r2SCAN+rVV10 predicts that polar orthorhombic (Pca21) HfO2 with Y on 6.25% of the cation sites and compensating vacancies on 1.56% of the O sites ((001)-oriented film at +3% epitaxial strain, biaxial, one Hf30Y2O63 special quasirandom structure, uniform switching through the Pbcm phase, oxygen ions passing through the cation planes) (remark: this method missed its lab check; real films switch at far lower fields) has an intrinsic coercive field for forward switching, from the steepest slope of the energy path of 17.3 MV/cm and an intrinsic coercive field from max. dE/dP along the path, backward switching of 16.5 MV/cm. DFT (r2SCAN) gives decohesion between adjacent (001) planes in SiO2 (No. 92) (α-cristobalite structure, cut between atomic planes 0.79 Å apart, with O outermost on both sides) (remark: not checked against measurements) an ideal work of separation W_sep to create two unrelaxed surfaces of 6.08 J/m², an ideal cleavage strength (rigid separation) of 49.2 GPa, a critical opening δ_c at peak cohesive stress of 0.45 Å and a rigid separation energy per cut bond of 4.69 eV. DD-RSH-CAM gives beryllium on the yttrium site (BeY) in rhombohedral YOF (No. 166) (remark: the carriers may be the host's own; a charge may not be stable; a further charge may be stable; this method missed its lab check) a q_max (stable charge states) of 3 e. DFT (r2SCAN) predicts that vanadium in an interstitial position in C (No. 227) (ground-state configuration along the migration path) (remark: this method missed its lab check) has a lowest principal elastic dipole moment at charge +1 and E_F = E_v (positive sign: defect expands the lattice) of 20.3 eV, a median eigenvalue of P_ij for q = +1 and E_F = E_v (positive = lattice expansion) of 20.3 eV and a highest principal component of the elastic dipole tensor, P_max (charge state +1, Fermi level at the valence band maximum, positive for expansion of the host) of 116.3 eV. RPBE on rescaled r2SCAN geometries gives a self-supporting film (orientation (112), thickness 0.68 nm) of NbAs (No. 109) (non-symmetric slab, 6 layers of atoms, niobium-terminated upper face decorated with ordered oxygen adatoms at an areal density of 3.2 nm⁻²) (remark: functionals differ widely on its moments; another spin state competes) a maximum magnetic moment per atomic site of 0.17 Bohr magnetons, a lowest site magnetic moment (largest moment taken as positive) of -0.01 Bohr magnetons and a Σμ_i over all atoms in the 13-atom cell of 0.34 Bohr magnetons. r2SCAN+rVV10 gives the reaction Mg-O + HF → Mg-F + H-O of one molecule with one Mg-O bond in amorphous CaMgSi2O6 (at one 1.91 Å bond picked for a low product, with the attacked Mg bonded to 5 O, and the leaving O to 1 Si, 1 Mg and 1 Ca at angles of 98° and 123° to the bond) (remark: this method missed its lab check on reaction energies; a learned potential made the glass; other bonds change too; the search is unsure in glasses with a metal; the molecule falls apart with no barrier; the attacked bond doesn't fully break) a Gibbs free energy of reaction at 25 °C with each gas at 1 bar of -1.37 eV, a Gibbs free energy of reaction at 400 °C with each gas at 1 bar of -0.79 eV and a Gibbs free energy of reaction at 900 °C with each gas at 1 bar of -0.05 eV. HSE06 on r2SCAN geometries gives an O atom (bonded to 4 In; 2.80 Å from the defect) at an O vacancy holding two H (charge +2; as one H on metal and a hydroxyl; the missing O was bonded to 4 In; nearest metals In at 2.2 Å, In at 2.2 Å, In at 2.2 Å, In at 2.7 Å and In at 3.8 Å) in amorphous In-Ga oxide (In:Ga = 3:1) (remark: such values missed their lab check; a learned potential made the glass) a C_Q(¹⁷O) of 1.49 MHz. DFT (r2SCAN) gives an O atom (bonded to 3 In and 1 Zn; 3.86 Å from the defect) at an O vacancy with one H 2.3 Å away (charge -1; as H on metal; the missing O was bonded to 1 In and 3 Zn; the metals nearest to the vacant site are In at 1.9 Å, Zn at 2.0 Å, Zn at 2.2 Å, Zn at 2.2 Å and In at 3.0 Å) in amorphous In-Zn oxide (In:Zn = 1:1) (remark: such values missed their lab check; a learned potential made the glass; it may ionize in a larger cell; metals trap two of the electrons, and in HSE06 such forms are almost never as stable as charge +1) a C_Q(¹⁷O) of -3.17 MHz and an electric-field-gradient (EFG) asymmetry η of 0.71. DFT (r2SCAN) predicts that heavily doped InP (F-43m) with 3.12% substitution of In by Zr ([Zr] = 6.1×10²⁰ cm⁻³) (dopants neutral and periodically arranged, cell fixed at undoped r2SCAN+rVV10, Wyckoff site symmetry -42m, no SOC) (remark: not checked against measurements; another form is close in energy, and other methods may prefer it; dopant states pin the Fermi level, so the carrier count is an estimate) has a conduction-band unfolding weight at the nominal Fermi energy for one electron per impurity of 84 %, a Zr-projected weight of the conduction band at the E_F expected for one electron per dopant of 8.4 % and a fraction of the conduction band on the replaced host atom prior to doping, at the filling level for one electron per dopant of 1.9 %. DD-PBE0 on r2SCAN geometries predicts that Y interstitial in a-LaAlO3 (+2 charge state, Fermi level at the middle of the gap, averaged over supercells using the most stable site in each) (remark: not checked against measurements; a learned potential made the glass; charge or spin leaves the guest in some cells) has an insertion energy relative to an isolated Y atom of -7.37 eV. r2SCAN+rVV10 gives fluorinated TiO2 anatase (101) carrying 5.2 atop and 5.2 bridging F per square nanometre, after each of 0.9 O per square nanometre was replaced by 2 F (1.16 nm² supercell) (remark: a rebuilt layer, which a real surface needn't reach; from a provisional projection) an ICOHP(F-Ti), mean for added F bonded to 1 Ti of -6.46 eV and a mean ICOBI per F–Ti bond, added F with 1 Ti neighbors of 1.00. transition-state theory on r2SCAN+rVV10 predicts that the reaction Ge-Se + H2S → Ge-SH + H-Se of one molecule with one Ge-Se bond in GeSe2 with an amorphous structure (at one 2.39 Å bond picked as typical, with the attacked Ge bonded to 4 Se, and the leaving Se to 1 Se and 1 Ge at an angle of 102° to the bond) (remark: not checked against measurements; a learned potential made the glass; may be several orders of magnitude too high; the highest of 3 saddles; no tunnelling or back reaction) has a decadic logarithm of the rate coefficient in s⁻¹ for a molecule in the site neighbouring the bond at 25 °C of 2.4. r2SCAN ΔSCF on r2SCAN+rVV10 geometries gives a Cl atom (bonded to W) of intact adsorbed WCl6 on bare NiAl (110) substrate (θ = 1.08 nm⁻²) (remark: not checked against measurements; partly dissociated, with a bond stretched by over 18%; may be in another magnetic state; at best metastable, as a reacted form is lower; a charge-transfer final state, so the main line may lie higher) a BE(Cl 2p3/2) + Φ(adsorbate-free surface) − BE(Cl 2p3/2, Cl bonded to W in WCl6 gas) of -3.45 eV and a Cl 2p3/2 BE shift due to final-state effects, referenced to Cl bound to W in WCl6 vapor (WF of the adsorbate-free surface added to the BE) of -1.97 eV. DFT (r2SCAN) predicts that heavily doped InP (F-43m) with 1.56% substitution of P by N ([N] = 3.1×10²⁰ cm⁻³) (periodically arranged neutral impurities, cell dimensions from r2SCAN+rVV10 for the undoped crystal, no spin-orbit interaction) (remark: not checked against measurements) has a number of free carriers each dopant contributes to the host bands of 0.00. hybrid DFT (HSE06) gives a complex of hafnium on the aluminum site and calcium on the lanthanum site (HfAl–CaLa) in rhombohedral LaAlO3 (No. 167) (charge-state-specific ground-state geometry) (remark: rough, as the host's stress is far from linear; the supercell may bias an open shell's anisotropy; not checked against measurements) a change in defect formation energy at -1.5% volumetric strain under hydrostatic deformation, charge state +1, Fermi level at the VBM of 267 meV, a change in defect formation energy at +1.5% volumetric strain under hydrostatic deformation, charge state +1, Fermi level at the VBM of -256 meV, a ΔE_form (+2% biaxial strain, (001) plane, q = +1, E_F at VBM) of -515 meV, a strain-induced shift in formation energy for the lowest-energy defect orientation, uniaxial stress along [100], -1% strain, q = +1, E_F = E_VBM of 133 meV and a strain-induced shift in formation energy for the lowest-energy defect orientation, uniaxial stress along [100], +1% strain, q = +1, E_F = E_VBM of -52 meV. LAK ΔSCF on r2SCAN geometries gives amorphous In-Ga-O with In:Ga = 1:1 (melt-quench model no. 5, without defects) (remark: such values missed their lab check; a learned potential made the glass) a Δ(ΔBE) vs. crystalline In2O3 (mean O 1s BE minus mean In 3d BE) of 0.14 eV and a shift of the average ΔBE (O 1s − Ga 2p) from its value in crystalline β-Ga2O3 of -0.40 eV.